Task: estimate the HSE06 on r2SCAN geometries result for an O atom (bonded to 1 In and 2 Ga; 3.68 Å from the defect) at interstitial H (charge -1; as H on metal; nearest metals Zn at 1.7 Å, In at 1.9 Å, Zn at 2.9 Å, In at 2.9 Å and In at 3.4 Å) in amorphous InGaZnO4 with a low mass density of 5.53 g cm⁻³ (remark: such values missed their lab check; a learned potential made the glass; usually not the lowest form at this charge).
Answer: ¹⁷O QCC (C_Q) 6.01 MHz

Q: What does ωB97M-V/SMD//B3LYP-D4 give for the aqueous cleavage of the Si-O bond of Si(CH2NH2)(OH)2-OSiH3 (a cluster model of a low-k film or a silane's monolayer) by HF2⁻ (associative attack at 1 molar etchant, with 3 more water molecules included explicitly) (remark: this method missed its lab check; the change with temperature is unreliable)?
A: The maximum Gibbs energy rise from the reactants or any minimum to a later transition state at 80 °C is 50.7 kJ mol⁻¹ and the log10 of the Eyring rate constant per bond (s⁻¹) at 80 °C and 1 M etchant is 5.4.

Q: What does r2SCAN+rVV10//rev-vdW-DF2 give for CH2CH(ads) → C2H2(ads) + H(ads) on Si-terminated tetragonal WSi2(112) (remark: the same calculation in rev-vdW-DF2 missed its lab check)?
A: The transition-state energy relative to the adsorbed reactant is 1.49 eV.

Task: estimate the HSE06 result for a Hf vacancy defect adjacent to interstitial H (Vac_Hf–H_i) in hafnon (HfSiO4) (charge 0, spin 1/2, about C1 symmetry, nucleus: Hf with 8 O at 2.11 to 2.27 Å, 4.17 Å from the atom with the most spin) (remark: this charge is never the stable one; the isotropic part lacks core polarization).
Answer: isotropic hyperfine coupling constant of ¹⁷⁷Hf -1.36 MHz and b(¹⁷⁷Hf) in A∥ = a + 2b 0.14 MHz

Task: estimate the r2SCAN+rVV10 result for antipolar orthorhombic (Pbca) ZrO2 with Ca on 9.38% of the cation sites and compensating vacancies on 4.69% of the O sites (stress-free, one quasi-random Zr29Ca3O61 cell) (remark: not checked against measurements).
Answer: minimum pseudocubic lattice parameter 5.088 angstrom, intermediate axis length of the pseudocubic unit cell 5.145 angstrom and longest edge of the pseudocubic cell 5.216 angstrom

Q: What does HSE06 give for an added O atom (bonded to 1 H at 0.97 Å and 1 Si at 1.59 Å with an angle of 122°; 3.9 Å into the amorphous Si2N2O from the interface) at a Si dangling bond (backed by two N and one O) with added OH (charge 0; 3.9 Å into the amorphous Si2N2O from the interface) in a stack of Si2N2O on (001) silicon (remark: one small model of the interface)?
A: The O IAO charge (ground state) is -0.85 e.

Q: What does r2SCAN on r2SCAN+rVV10 geometries give for an O atom (in ClMoO2; bonded to Mo; one of 2 alike) of the adsorbed product of the step O-H* + MoO2Cl2 → O-MoO2Cl* + HCl on (2×1)-reconstructed Si(100) surface with one Si–OH and one Si–H per dimer, all Si–OH on the same side of the row (θ = 0.85 nm⁻²) (remark: the product may have lower forms; less sure, as electrons probably drifted into a level that the hole pulls down)?
A: The Bader charge on core-ionised O, counting the hole's positive charge is -0.53 e and the change in adsorbate Bader electron population from the ground state to the core-hole state (overestimates electron transfer) is 0.49.

Task: estimate the ωB97M-V//ωB97X-D3(BJ) result for the gas-phase dissociation Si(OMe)2⁺ → Si(OMe) + OCH3⁺ (rearranged) (remark: not checked against measurements).
Answer: E_diss at 0 K 3.38 eV

Task: estimate the r2SCAN+rVV10 result for the reaction Mo(CO)6 → Mo(CO)5* + CO at a full inhibitor layer of hexafluoroacetylacetone (enol) (bound by Hhfac + NH2* → C5HO2F6* + NH3; 1.7 per nm²), less one molecule per cell, on amorphous Si3N4 with 4.3 NH2 and 4.3 NH per nm² (1.16 nm² cell) (remark: not checked against measurements; its edge-sharing tetrahedra may be unusually reactive; one patch of a glass that a learned potential made; the slab has a lower form).
Answer: apparent barrier (transition state vs. separated reactants) 0.87 eV, activation barrier relative to the adsorbed state 1.59 eV, increase in TS energy caused by the inhibitor, relative to the uninhibited surface, each at its best site 0.33 eV, energy change of reaction from isolated reactants to adsorbed products 0.22 eV and reaction energy from the separated reactants to the separated products 0.37 eV

Task: estimate the ωB97M-V//ωB97X-D3(BJ) result for gaseous RhCl2 (name: rhodium dichloride) (remark: not checked against measurements; a ground state's spin is unsure).
Answer: adiabatic IE 10.34 eV

Q: What does HSE06 ΔSCF on r2SCAN geometries give for N on O's site next to O on N's site in Si2N2O (space group Cmc21) (charge 0, atom: Si with 4 N at 1.63 to 1.75 Å, 1.6 Å from the defect) (remark: such values missed their lab check; the frozen core may make Si's shifts 10 to 20% too large)?
A: The Si 2p core-level shift relative to the perfect crystal is -1.21 eV.

Q: What does HSE06 give for interstitial O2 in an amorphous In–Ga–Zn oxide with atomic ratio In:Ga:Zn = 1:3:2 (void-adjacent site whose q = 0 configuration is triplet O2 with neither O metal-bound) (remark: a learned potential made the glass; not checked against measurements, and a related check on crystals missed; one site in one model)?
A: The trap depth Ec − Et (0/2-) is 0.46 eV, the trap depth Ec − Et (0/-) is 0.43 eV and the trap depth Ec − Et (-/2-) is 0.48 eV.

Q: What does HSE06 give for Si on Al's site next to interstitial H in theta-Al2O3 (space group C2/m) (in its lowest form at each charge) (remark: the pair may not be bound; not checked against measurements)?
A: The minimum principal component of the elastic dipole tensor, charge state +2, Fermi level at the valence band maximum (positive for expansion) is -4.2 eV, the middle principal elastic dipole moment at charge +2, Fermi level at VBM (sign convention: positive expands the crystal) is 2.3 eV and the P_max(q = +2, EF = E_VBM), largest eigenvalue of the elastic dipole tensor (positive = expansion) is 6.3 eV.

Q: What does r2SCAN on r2SCAN+rVV10 geometries give for a Si atom (bonded to 2 N and 2 C) of intact adsorbed SiMe2(NMe2)2 on bare TiN (100) substrate (θ = 0.86 nm⁻²) (remark: the hole is probably overscreened in this small cell)?
A: The Bader charge on core-ionised Si, counting the hole's positive charge is 2.26 e and the change in adsorbate Bader electron population from the ground state to the core-hole state (overestimates electron transfer) is 0.57.

Task: estimate the r2SCAN+rVV10 result for the antipolar Pbca phase of ZrO2 with 6.25% Si substitution on the cation sublattice (in-plane lattice fixed to the polar phase's (111) plane at +3% biaxial strain, most stable orientation of this phase, one Zr30Si2O64 special quasirandom structure).
Answer: V/N_cation 34.59 Å^3 and average biaxial film stress σf (compressive negative) 10.3 GPa

Task: estimate the transition-state theory on PBE0-D3(BJ) result for the gas-phase reaction Sn(OiPr)4 + HF → SnF(OiPr)3 + iPrOH (remark: not checked against measurements; the saddle lies below the separated products; the reactants first form a complex; the barrier from the reactants' complex may be much higher).
Answer: log10 of the pseudo-first-order rate coefficient (s⁻¹) at 200 °C under 100 Pa of the co-reactant 6.3, log10 of the pseudo-first-order rate coefficient (s⁻¹) at 300 °C under 100 Pa of the co-reactant 5.7 and log10 of the pseudo-first-order rate coefficient (s⁻¹) at 400 °C under 100 Pa of the co-reactant 5.3

Task: estimate the transition-state theory on HSE06-D3(BJ)//r2SCAN+rVV10 result for the reaction GeH4 → GeH3* + H* on germanium (100) surface, 2×1 dimer reconstruction, with one hydrogen atom on each dimer atom (1.28 nm² supercell, gas pressure 10 Pa) (remark: r2SCAN+rVV10 missed its lab check on sticking probabilities; with estimated vibrations).
Answer: log10 of the net turnover frequency in s⁻¹ at 150 °C, neglecting competing reactions -17.5, log10 of the net turnover frequency in s⁻¹ at 250 °C, neglecting competing reactions -13.6, log10 of the net turnover frequency in s⁻¹ at 350 °C, neglecting competing reactions -10.9 and log10 of the net turnover frequency in s⁻¹ at 450 °C, neglecting competing reactions -9.0

Task: estimate the non-spin-polarized r2SCAN+rVV10//rev-vdW-DF2 result for the CH3C(CH)CHC(CH2)CH2* + O* → CH3C(C)CHC(CH2)CH2* + OH* step on the (10-15) surface of Ru (remark: the same calculation in rev-vdW-DF2 missed its lab check; these minima needn't be the lowest).
Answer: forward reaction barrier relative to the local minimum directly before the TS 0.564 eV and reverse barrier from the local minimum just after the transition state 0.960 eV

Q: What does r2SCAN on r2SCAN+rVV10 geometries give for intact adsorbed AlBr3 on hydroxylated α-cristobalite SiO2(101) (single silanols, 4.9 OH/nm²) (θ = 0.61 nm⁻²)?
A: The change in the vacuum energy level from the adsorbate-free to the adsorbate-covered surface is 0.51 eV.

Q: What does ωB97X-D3(BJ) give for gaseous BeBr⁺ (singlet, cation of: beryllium monobromide)?
A: The Hirshfeld charge on Be is 0.91 e and the Hirshfeld charge on Br is 0.09 e.

Task: estimate the HISS result for interstitial H in amorphous In-Zn oxide (In:Zn = 1:2) (156-atom sample no. 4, Fermi level at the conduction band minimum, against ½H2) (remark: a learned potential made the glass; not checked against measurements).
Answer: formation energy of the most favorable site in the +1 charge state -1.05 eV and formation energy at the most stable site in charge state -1 (hydride only at charge -1) 0.65 eV

Q: What does CCSD(T)//ωB97X-D3(BJ) give for gaseous In(allyl)Me (name: (allyl)(methyl)indium) (remark: not checked against measurements; a structure keeps a stray imaginary mode)?
A: The adiabatic EA is 1.65 eV and the VDE of the anion is 2.22 eV.

Q: What does ωB97M-V without VV10//ωB97X-D3(BJ) give for gaseous H2NO (name: aminoxyl radical) (remark: not checked against measurements)?
A: The mean static electronic polarizability volume α′ is 2.55 Å^3.

Q: What does ωB97M-V with measured sublimation enthalpies give for the reaction MoO2Cl2(g) + 3 SiH4(g) → Mo(s) + SiCl2(g) + 2 SiO(g) + 6 H2(g) (remark: this method missed its lab check)?
A: The enthalpy of reaction at 298 K is 1.19 eV.

Q: What does B3LYP-D4/C-PCM give for the fifth intermediate in the aqueous cleavage of the Si-N bond of Si(NH2)3-NHSi(OH)3 (a cluster model of silicon nitride) by water (helped by H3PO4) (3 further explicit waters, etchant at 1 mol/L, associative path; at this point: adduct)?
A: The distance between the central Si and the leaving N is 1.792 angstrom.

Q: What does rev-vdW-DF2 give for a 5-atom Ir cluster on monolayer MoSe2 (lowest form found, unreacted with the surface) (remark: the same calculation in r2SCAN+rVV10 missed its lab check)?
A: The E_form per atom (vs. bulk metal) is 2.92 eV and the binding energy per atom relative to free atoms (positive = bound) is 4.79 eV.

Q: What does r2SCAN+rVV10 give for Hf-doped wurtzite Al0.75Sc0.25N with Hf on 12.5% of cation sites and charge-compensating vacancies on 4.17% of cation sites (no applied stress, one SQS realization with cell contents Al28Sc12Hf6N48)?
A: The effective coordination number of N is 3.6 and the mean interatomic distance from N to its bonded neighbors is 1.957 angstrom.

Task: estimate the r2SCAN+rVV10//rev-vdW-DF2 result for an adlayer of iPr-dad on Ni(111) (1.32 nm² cell, iPr-dad: 1,4-diisopropyl-1,4-diazabutadiene) (remark: not checked against measurements).
Answer: mean adsorption energy (per adsorbate, negative for favorable adsorption) at a surface density of 0.8 nm⁻² -3.21 eV

Task: estimate the r2SCAN result for B at the Si position adjacent to interstitial F (B_Si–F_i) in 4H-SiC (4H polytype, charge 0, on the Si site with 4 C at 1.89 to 1.90 Å, atom: B with 1 F at 1.52 Å and 3 C at 1.67 to 1.72 Å, part of the defect).
Answer: QTAIM atomic charge of B in the ground state 1.87 e

Q: What does HSE06+D3(BJ)//r2SCAN+rVV10 give for Al_6 cluster on 1L-WSe2 (most stable structure located, not reacted with the substrate) (remark: the same calculation in r2SCAN+rVV10 missed its lab check)?
A: The binding energy per atom relative to free atoms (positive = bound) is 2.35 eV and the splitting energy into 4-atom + 2-atom adsorbed clusters is 2.53 eV.

Task: estimate the r2SCAN-D4//ωB97X-D3(BJ) result for the gas-phase dissociation CrOF2 → CrOF + F (remark: not checked against measurements).
Answer: ΔE_diss(0 K) 5.13 eV

Task: estimate the harmonic transition-state theory on RPBE//rev-vdW-DF2 result for SiI3N(C(CH3)(NCH3))(CH3)* → SiI2N(C(CH3)(NCH3))(CH3)* + I* on the Ru/Si-terminated (110) surface of CsCl-type RuSi (remark: a lower, chelated state may have been missed; the reactant is unbound in this method, so this means little).
Answer: log10 of the forward rate constant in s⁻¹ at 200 °C 11.4, log10 of the forward rate constant in s⁻¹ at 300 °C 11.6 and log10 of the forward rate constant in s⁻¹ at 400 °C 11.7